Calculated properties

[PBEsol ΔSCF on r²SCAN+rVV10 geometries] α-cristobalite SiO2 (101) with silanol number α_OH = 4.9 nm⁻² (single silanols), C atom (in C3H7Cl3MoO; bonded to 3 H and C; one of 2 alike) of the adsorbed product of the step O-MoCl4* + iPrOH → O-MoCl3(OiPr)* + HCl (earlier: MoCl5 binds at O-H and loses Cl as HCl), at a coverage of 0.61/nm² (remark: not checked against measurements; the product may have lower forms): core-level C 1s binding-energy shift (relative to C bonded to 3 H and C in gaseous iPrOH) = -0.15 eV